When a (001)-oriented surface of BaTeS3 [Pnma, no. 62] (d_slab = 22.0 Å) is calculated with r²SCAN, the ionization potential (IP) is 5.06 eV.

When a (11-20)-oriented surface of SrCuBi [P63/mmc, no. 194] (d_slab = 4.6 Å) is calculated with r²SCAN, the ionization potential (IP) is 3.90 eV.

When a (010)-oriented surface of Hg3STe2 [Cmc21, no. 36] (d_slab = 11.5 Å) is calculated with HSE, the ionization potential (IP) is 5.56 eV.

When the point defect Rh_Pt (site 3 of 3) in a sheet of VPt3S2Se6 (16.7% Rh substitution) is calculated with mBEEF, the ionization potential (IP) is 5.87 eV.

When a (11-20)-oriented surface of MgCdZn3Te5 [R3m, no. 160] (d_slab = 4.4 Å) is calculated with HSE, the ionization potential (IP) is 6.02 eV.

When a (110)-oriented surface of Cs2LiFeCl6 [Fm-3m, no. 225] (d_slab = 10.6 Å) is calculated with GGA-PBEsol (remark: not the ground state), the ionization potential (IP) is 5.98 eV.

When a (010)-oriented surface of In3AsS3 [Cm, no. 8] (d_slab = 4.0 Å) is calculated with GGA-PBEsol (remark: doubtful), the ionization potential (IP) is 5.76 eV.

When the (100) surface of Cd4HgSeTe4 [Imm2] (4.5 Å film) is calculated with r²SCAN, the ionization potential (IP) is 5.62 eV.

When a (010)-oriented surface of ZnInGeAs3 [Cm, no. 8] (d_slab = 8.2 Å) is calculated with r²SCAN, the ionization potential (IP) is 5.11 eV.

We ran GGA-PBEsol on a (100)-oriented surface of BaSrZr2O6 [I-42m, no. 121] (d_slab = 11.6 Å) and found that its ionization potential (IP) is 5.85 eV.

When the (11-20) surface of Sc2Te3 [R-3] (3.5 Å film) is calculated with HSE, the ionization potential (IP) is 5.49 eV.

We ran r²SCAN on a thin film exposing the (100) face of BaMgAsF (film thickness ~11 Å, plane indexed on the ordered lattice, Bi replacing the outermost As atoms) and found that its ionization potential (IP) is 3.22 eV.

When a (11-20) film of ZnSnSbBi (about 9 Å thick (on the ordered crystal's own axes), with P for the outermost Bi) is calculated with GGA-PBEsol, the ionization potential (IP) is 4.70 eV.

We ran GGA-PBEsol on the (100) surface of SrCuSF [P4/nmm] (17.5 Å film) and found that its ionization potential (IP) is 3.67 eV.

We ran BEEF-vdW on a (010)-oriented surface of Cu2CdGeSSe3 [Cm, no. 8] (d_slab = 8.0 Å) and found that its ionization potential (IP) is 5.65 eV.

When an ultrathin sheet of PbClI [P3m1, no. 156] (1L nanosheet) is calculated with rev-vdW-DF2 (remark: doubtful), the ionization potential (IP) is 6.86 eV.

We ran r²SCAN+D3(BJ)-ATM on an ultrathin sheet of InGaS2Se [Cmc21, no. 36] (2 layers thick) and found that its ionization potential (IP) is 6.73 eV.

When a thin film exposing the (010) face of AcLaS4 (film thickness ~8 Å, plane indexed on the ordered lattice, Sc replacing the outermost Ac atoms) is calculated with r²SCAN, the ionization potential (IP) is 4.89 eV.

When a (100) film of ScIn4N5 (about 7 Å thick ({310} on the underlying cubic axes), with Al for the outermost In) is calculated with GGA-PBEsol, the ionization potential (IP) is 4.88 eV.

We ran GGA-PBEsol on a (010)-oriented surface of InGaS2 [P21/m, no. 11] (d_slab = 5.5 Å) and found that its ionization potential (IP) is 5.10 eV.

When a (010)-oriented surface of Rb2HOCl [P21/m, no. 11] (d_slab = 8.8 Å) is calculated with HSE, the ionization potential (IP) is 5.88 eV.

When a (010)-oriented surface of Cs2Cu2SSe [Amm2, no. 38] (d_slab = 10.7 Å) is calculated with HSE12s, the ionization potential (IP) is 3.17 eV.

We ran MS0 on a (010)-oriented surface of RbAuSeS2 [C2/c, no. 15] (d_slab = 12.4 Å) and found that its ionization potential (IP) is 4.73 eV.

When the (11-20) surface of Cd4S3Te [R3m] (8.5 Å film) is calculated with HISS+SOC, the ionization potential (IP) is 6.23 eV.